Within PBEsol on HSE06 geometries, interstitial N (N_i) in 4H-silicon carbide (space group #186) (polytype 4H, defect charge 0, total spin 1/2, point group close to Cs) is found to have a N↑ − N↓ summed over all C atoms of 0.78 electrons, a N↑ − N↓ summed over all N atoms of 0.08 electrons and a N↑ − N↓ summed over all Si atoms of 0.15 electrons.